r2SCAN+rVV10 gives amorphous As₁₁Sb₄₂Se₄₇ (remark: a learned potential made the glass) an optical dielectric constant of 13.1 and a total static dielectric constant of 31.1.